According to r²SCAN, a C_O-C_O pair in m-ZrO2 (charge -2, at a 4-fold site of O and a 3-fold site of O, C1 symmetry, local vibrational mode: the only one, mainly a stretch of C-C) (remark: its lab check passed, but had no case like this) has an isotope shift of the harmonic wavenumber (¹³C in place of ¹²C at both of the defect's C) of -38.3 cm-1.
According to r²SCAN, a N_i-C_Si pair in Si-I (charge 0, C1 symmetry, local vibrational mode: the 2nd highest of 5) has an isotope shift of the harmonic wavenumber (¹⁵N in place of ¹⁴N at the defect's N) of -18.7 cm-1.
At the r²SCAN level, a N_i-Al_Ga pair in wurtzite GaN in P6_3mc (charge -1, C1 symmetry, local vibrational mode: the 7th highest of 8, in a phonon gap) (remark: its lab check passed, but had no case like this) shows an isotope shift of the harmonic wavenumber (¹⁵N in place of ¹⁴N at the defect's N) of -0.6 cm-1.
According to r²SCAN, a N_i center in β-Si3N4 (charge +1, C1 symmetry, local vibrational mode: the 2nd highest of 2, mainly a stretch of Si-N, in a phonon gap) (remark: its lab check passed, but had no case like this; the structure may be metastable in r2SCAN; may lie within the host's longitudinal optical band) has an isotope shift of the harmonic wavenumber (¹⁵N in place of ¹⁴N at the defect's N) of -12.3 cm-1.
According to r²SCAN, a F_O-B_Si pair in α-quartz SiO2 (charge 0, C1 symmetry, local vibrational mode: the 2nd highest of 5) (remark: its lab check passed, but had no case like this) has an isotope shift of the harmonic wavenumber (¹⁰B in place of ¹¹B at the defect's B) of 36.2 cm-1.
At the r²SCAN level, a H_i center in B1 MgO (charge +1, C3v symmetry, local vibrational mode: the highest of 2, mainly a stretch of O-H) shows an isotope shift of the harmonic wavenumber (D in place of the defect's H) of -934.6 cm-1, a harmonic H/D wavenumber ratio (D in place of the defect's H) of 1.371 and an isotope shift of the harmonic wavenumber (¹⁸O in place of ¹⁶O at an O 0.97 Å from the defect's H) of -12.1 cm-1.
At the r²SCAN level, a N_O-F_O pair in Si2N2O in Cmc2_1 (charge 0, Cs symmetry, local vibrational mode: the 2nd highest of 2, in a phonon gap) (remark: its lab check passed, but had no case like this; may lie within the host's longitudinal optical band) shows an isotope shift of the harmonic wavenumber (¹⁵N in place of ¹⁴N at the defect's N) of -3.7 cm-1.
According to r²SCAN, a H_i-Ta_Hf pair in monoclinic HfO2 in P2_1/c (charge 0, C1 symmetry, local vibrational mode: the 3rd highest of 3) has an isotope shift of the harmonic wavenumber (¹⁸O in place of ¹⁶O at a nearby O) of -3.3 cm-1.
According to r²SCAN, a H_i center in hexagonal La2O3 in P-3m1 (charge +1, Cs symmetry, local vibrational mode: the highest of 3, mainly a stretch of O-H) (remark: the structure may be metastable in r2SCAN; rough, as the stretch pulls hard on its neighbours) has an isotope shift of the harmonic wavenumber (D in place of the defect's H) of -951.6 cm-1, a harmonic H/D wavenumber ratio (D in place of the defect's H) of 1.372 and an isotope shift of the harmonic wavenumber (¹⁸O in place of ¹⁶O at an O 0.97 Å from the defect's H) of -12.1 cm-1.
According to r²SCAN, a Ca_Al-C_Al pair in sapphire (Al2O3) (charge 0, C1 symmetry, local vibrational mode: the 3rd highest of 3, mostly of atoms other than the defect's C) (remark: its lab check passed, but had no case like this) has an isotope shift of the harmonic wavenumber (¹³C in place of ¹²C at the defect's C) of -2.8 cm-1.
At the r²SCAN level, a F_i-Si_C pair in 4H-SiC (4H polytype, charge +1, Cs symmetry, local vibrational mode: the 2nd highest of 2, in a phonon gap) (remark: its lab check passed, but had no case like this) shows an isotope shift of the harmonic wavenumber (³⁰Si in place of ²⁸Si at the defect's Si) of -7.2 cm-1.
At the r²SCAN level, a H_i-N_O pair in InGaZnO4 in P2/m (Ga and Zn ordered in rows, charge 0, Cs symmetry, local vibrational mode: the 3rd highest of 3, a bend or wag of H across its bond to N) shows an isotope shift of the harmonic wavenumber (¹⁵N in place of ¹⁴N at the defect's N) of -0.6 cm-1.
At the r²SCAN level, a H_i center in zincblende Si0.5Ge0.5 (an ordered alloy, charge +1, C3v symmetry, local vibrational mode: the highest of 3, an asymmetric Si-H-Ge stretch) (remark: rough, as the stretch pulls hard on its neighbours) shows an isotope shift of the harmonic wavenumber (D in place of the defect's H) of -594.9 cm-1 and a harmonic H/D wavenumber ratio (D in place of the defect's H) of 1.406.
According to r²SCAN, a Va_Y-Si_Y pair in cubic Y2O3 in Ia-3 (charge -2, C1 symmetry, local vibrational mode: the 2nd highest of 4, mainly a stretch of O-Si) (remark: its lab check passed, but had no case like this) has an isotope shift of the harmonic wavenumber (³⁰Si in place of ²⁸Si at the defect's Si) of -8.5 cm-1 and an isotope shift of the harmonic wavenumber (¹⁸O in place of ¹⁶O at an O 1.69 Å from the defect's Si) of -16.8 cm-1.
According to r²SCAN, a H_i-Y_Hf pair in zircon-type HfSiO4 (charge 0, C1 symmetry, local vibrational mode: the highest of 4, mainly a stretch of O-H) (remark: rough, as the stretch pulls hard on its neighbours) has an isotope shift of the harmonic wavenumber (D in place of the defect's H) of -889.3 cm-1, a harmonic H/D wavenumber ratio (D in place of the defect's H) of 1.373 and an isotope shift of the harmonic wavenumber (¹⁸O in place of ¹⁶O at an O 0.99 Å from the defect's H) of -10.6 cm-1.
According to r²SCAN, a H_i-Li_Ga pair in monoclinic Ga2O3 (charge -1, at a 4-fold site of Ga, Cs symmetry, local vibrational mode: the 2nd highest of 2, a bend or wag of H across its bond to O) (remark: may lie within the host's longitudinal optical band) has an isotope shift of the harmonic wavenumber (⁶Li in place of ⁷Li at the defect's Li) of 4.2 cm-1.
According to r²SCAN, an O_i-H_i pair in alpha-Ge (at the measured lattice, charge +1, C2 symmetry, local vibrational mode: the 4th highest of 5) has an isotope shift of the harmonic wavenumber (D in place of the defect's H) of -7.0 cm-1, a harmonic H/D wavenumber ratio (D in place of the defect's H) of 1.018 and an isotope shift of the harmonic wavenumber (¹⁸O in place of ¹⁶O at the defect's O) of -13.2 cm-1.
At the r²SCAN level, Cd on In's site next to O on P's site in zinc-blende InP in F-43m (charge 0, C3v symmetry, local vibrational mode: the highest of 2, 2-fold degenerate) (remark: the structure may be metastable in r2SCAN) shows an isotope shift of the harmonic wavenumber (¹⁸O in place of ¹⁶O at the defect's O) of -19.7 cm-1.
At the r²SCAN level, S on O's site next to interstitial H in wurtzite ZnO in P63mc (charge +1, Cs symmetry, local vibrational mode: the highest of 4 found about its light atoms, mainly a stretch of O-H) (remark: further local modes may be missing) shows an isotope shift of the harmonic wavenumber (D in place of the defect's H) of -946.7 cm-1, a harmonic H/D wavenumber ratio (D in place of the defect's H) of 1.374 and an isotope shift of the harmonic wavenumber (¹⁸O in place of ¹⁶O at an O 0.98 Å from the defect's H) of -11.2 cm-1.